Simulation summary

Within r2SCAN+rVV10, Rb2LiTiSb2 (space group Ibam) is found to have an electrons per atom (filled shells, Rb 4p) of 6.0, a band centre from the valence band top (filled shells, Rb 4p) of -12.13 eV, an electrons per atom (filled shells, Ti 3d) of 2.8, a band centre from the valence band top (filled shells, Ti 3d) of -1.08 eV, an electrons per atom (filled shells, Sb 5s) of 1.7 and a band centre from the valence band top (filled shells, Sb 5s) of -8.49 eV. Within r2SCAN, Nd3Mn4Sn4 (space group Immm) is found to have an electrons per atom (filled shells, Nd 5d) of 2.3, a band centre from the Fermi level (filled shells, Nd 5d) of -2.14 eV, an electrons per atom (filled shells, Mn 3d) of 5.5, a band centre from the Fermi level (filled shells, Mn 3d) of -3.34 eV, an electrons per atom (filled shells, Sn 5s) of 1.4 and a band centre from the Fermi level (filled shells, Sn 5s) of -7.89 eV. Within r2SCAN, Sr3Ge5 (space group P-62m) is found to have an electrons per atom (filled shells, Ge 4s) of 1.5, a band centre from the Fermi level (filled shells, Ge 4s) of -8.58 eV, an electrons per atom (filled shells, Ge 4p) of 3.2 and a band centre from the Fermi level (filled shells, Ge 4p) of -2.71 eV. Ti2MoRu (space group P4/mmm) was studied in r2SCAN, where its electrons per atom (filled shells, Ti 3d) equals 2.8, its band centre from the Fermi level (filled shells, Ti 3d) equals -1.85 eV, its electrons per atom (filled shells, Mo 4d) equals 5.5, its band centre from the Fermi level (filled shells, Mo 4d) equals -1.80 eV, its electrons per atom (filled shells, Ru 4d) equals 7.4 and its band centre from the Fermi level (filled shells, Ru 4d) equals -2.59 eV. Within r2SCAN+rVV10, Ca2InGaSe5 (space group Cmc2_1) is found to have an electrons per atom (filled shells, In 5s) of 1.0, a band centre from the valence band top (filled shells, In 5s) of -5.69 eV, an electrons per atom (filled shells, In 5p) of 1.6, an electrons per atom (filled shells, Ga 4s) of 1.0, a band centre from the valence band top (filled shells, Ga 4s) of -7.12 eV and an electrons per atom (filled shells, Ga 4p) of 1.8. Within r2SCAN+rVV10, La3Ge3Cl2 (space group C2/m) is found to have an electrons per atom (filled shells, Ge 4p) of 2.7, a band centre from the Fermi level (filled shells, Ge 4p) of -2.70 eV, an electrons per atom (filled shells, Cl 3p) of 5.3 and a band centre from the Fermi level (filled shells, Cl 3p) of -5.89 eV. Within r2SCAN+rVV10, Y2InBi (space group Cmcm) is found to have an electrons per atom (filled shells, Y 4d) of 1.9, a band centre from the Fermi level (filled shells, Y 4d) of -2.02 eV, an electrons per atom (filled shells, In 5s) of 1.1, a band centre from the Fermi level (filled shells, In 5s) of -5.67 eV, an electrons per atom (filled shells, In 5p) of 2.5 and a band centre from the Fermi level (filled shells, In 5p) of -1.86 eV. Within r2SCAN, Pt2InGe2 (space group C2/m) is found to have an electrons per atom (filled shells, Ge 4s) of 1.4, a band centre from the Fermi level (filled shells, Ge 4s) of -9.28 eV, an electrons per atom (filled shells, Ge 4p) of 2.7 and a band centre from the Fermi level (filled shells, Ge 4p) of -4.60 eV.